transition-state theory on r²SCAN+rVV10 predicts that the reaction [CO2]H* + RuO4 → [CO2]ORuO2(OH)* at a full inhibitor layer of HCOOH (bound by HCOOH + NH2* → CHO2* + NH3; 4.3 per nm²) on amorphous Si3N4 with 4.3 NH2 and 4.3 NH per nm² (1.16 nm² cell, gas at 10 Pa) (remark: not checked against measurements; its edge-sharing tetrahedra may be unusually reactive; one patch of a glass that a learned potential made; the slab has a lower form; with estimated vibrations) has a Arrhenius activation energy of the reaction from the adsorbed state (250 °C) of 0.58 eV, a log10 of the prefactor of the reaction from the adsorbed state in s⁻¹ (250 °C) of 11.1, a log10 of the rate constant of the reaction from the adsorbed state in s⁻¹ (250 °C) of 5.5, a log10 of the reverse rate constant in s⁻¹ (250 °C) of -10.5 and a log10 of the reaction probability per collision (250 °C) of -5.8.

transition-state theory on optB88-vdW//r²SCAN+rVV10 gives the reaction [C4H12NSi]* + Ru(tmm)(CO)3 → [C4H12NSi]Ru(tmm)(CO)2* + CO (Ru(tmm)(CO)3 = tricarbonyl(trimethylenemethane)ruthenium) at a full inhibitor layer of bis(dimethylamino)dimethylsilane (bound by SiMe2(NMe2)2 + H* → SiC4H12N* + C2H7N; 0.7 per nm²) on methyl-terminated amorphous SiO$_{2}$ with residual OH (2.8 Si-CH$_{3}$ and 1.4 OH per nm²), a model of SiOCH (1.45 nm² supercell, gas pressure 10 Pa) (remark: not checked against measurements; an unconfirmed saddle; one patch of a glass that a learned potential made; the slab may have a lower form; with estimated vibrations) a Arrhenius activation energy of the reaction from the adsorbed state (250 °C) of 1.95 eV, a log10 of the rate constant of the reaction from the adsorbed state in s⁻¹ (250 °C) of -5.7, a log10 of the reverse rate constant in s⁻¹ (250 °C) of 5.3 and a log10 of the reaction probability per collision (250 °C) of -16.7.

transition-state theory on optB88-vdW//r²SCAN+rVV10 gives the reaction Hf(NMe2)4 → C8H23HfN4* + H* (by C-H scission; Hf(NMe2)4 = tetrakis(dimethylamido)hafnium) at a full inhibitor layer of benzenethiol (bound by PhSH → C6H5* + S* + ½ H2; 1.9 per nm²), less one molecule per cell, on bare (0001) face of ruthenium (1.57 nm² supercell, gas pressure 10 Pa) (remark: not checked against measurements; with estimated vibrations) a Arrhenius activation energy of the reaction from the adsorbed state (250 °C) of 0.60 eV, a log10 of the rate constant of the reaction from the adsorbed state in s⁻¹ (250 °C) of 7.3, a log10 of the reverse rate constant in s⁻¹ (250 °C) of 4.9 and a log10 of the reaction probability per collision (250 °C) of -1.0.

transition-state theory on optB88-vdW//r²SCAN+rVV10 predicts that the reaction MoCl5 → MoCl5* (between the inhibitors) at a full inhibitor layer of butanal (bound by butanal → C4H7O* + ½ H2; 5.9 per nm²) on bare (110) face of molybdenum (1.54 nm² supercell, gas pressure 10 Pa) (remark: not checked against measurements; each molecule is taken to wait as the bound ion; from a constrained structure, not a true saddle; the adsorbed precursor is ionized, so this holds only at about one per cell; the inhibitors move aside, over an unknown barrier; the top may be a constrained point on the way into the layer; with estimated vibrations) has a Arrhenius activation energy of the reaction from the adsorbed state (400 °C) of 1.06 eV, a log10 of the rate constant of the reaction from the adsorbed state in s⁻¹ (400 °C) of 4.3 and a log10 of the forward rate per site in s⁻¹, ignoring the reverse reaction (400 °C) of 2.1.

transition-state theory on optB88-vdW//r²SCAN+rVV10 predicts that the reaction HfCl4 → HfCl4* (between the inhibitors) at a full inhibitor layer of (dimethylamino)trimethylsilane (bound by SiMe3(NMe2) → SiC5H14N* + ½ H2; 2.0 per nm²) on bare (110) face of tungsten (1.48 nm² supercell, gas pressure 10 Pa) (remark: not checked against measurements; from a constrained structure, not a true saddle; the inhibitors move aside, over an unknown barrier; the top may be a constrained point on the way into the layer; with estimated vibrations) has a Arrhenius activation energy of the reaction from the adsorbed state (250 °C) of 0.52 eV, a log10 of the rate constant of the reaction from the adsorbed state in s⁻¹ (250 °C) of 7.1, a log10 of the reverse rate constant in s⁻¹ (250 °C) of -1.1 and a log10 of the reaction probability per collision (250 °C) of -5.5.

transition-state theory on rev-vdW-DF2//r²SCAN+rVV10 predicts that the reaction [C4H12NSi]* + Mo(PhEt)2 → [C4H12NSi]Mo(PhEt)* + PhEt (Mo(PhEt)2 = bis(ethylbenzene)molybdenum) at a full inhibitor layer of bis(dimethylamino)dimethylsilane (bound by SiMe2(NMe2)2 + H* → SiC4H12N* + C2H7N; 1.8 per nm²) on a-Al$_{2}$O$_{3}$ (7.2 OH/nm²) (1.11 nm² supercell, gas pressure 10 Pa) (remark: not checked against measurements; crowded by its periodic images; from a constrained structure, not a true saddle; one patch of a glass that a learned potential made; the slab has a lower form; with estimated vibrations) has a Arrhenius activation energy of the reaction from the adsorbed state (250 °C) of 2.03 eV and a log10 of the rate constant of the reaction from the adsorbed state in s⁻¹ (250 °C) of -7.4.

transition-state theory on HSE06-D3(BJ)//r²SCAN+rVV10 gives the reaction O-H* + Hf(NMe2)4 → O-Hf(NMe2)3* + HNMe2 (Hf(NMe2)4 = tetrakis(dimethylamido)hafnium) at a full inhibitor layer of (dimethylamino)trimethylsilane (bound by SiMe3(NMe2) + H* → SiC3H9* + C2H7N; 2.5 per nm²) on a-HfO$_{2}$ (6.7 OH/nm²) (1.19 nm² supercell, gas pressure 10 Pa) (remark: not checked against measurements; one patch of a glass that a learned potential made; the top may be a constrained point on the way into the layer; with estimated vibrations) a Arrhenius activation energy of the reaction from the adsorbed state (250 °C) of 1.68 eV, a log10 of the rate constant of the reaction from the adsorbed state in s⁻¹ (250 °C) of -6.3 and a log10 of the reaction probability per collision (250 °C) of -16.3.

transition-state theory on optB88-vdW//r²SCAN+rVV10 predicts that the reaction Mo(NMe2)4 → C8H23MoN4* + H* (by C-H scission; Mo(NMe2)4 = tetrakis(dimethylamido)molybdenum) on bare (0001) face of cobalt (0.84 nm² supercell, gas pressure 10 Pa) (remark: r2SCAN+rVV10 missed its lab check on sticking probabilities; crowded by its periodic images; with estimated vibrations) has a Arrhenius activation energy of the reaction from the adsorbed state (250 °C) of 0.65 eV, a log10 of the rate constant of the reaction from the adsorbed state in s⁻¹ (250 °C) of 7.3, a log10 of the reverse rate constant in s⁻¹ (250 °C) of 2.3 and a log10 of the reaction probability per collision (250 °C) of 0.0.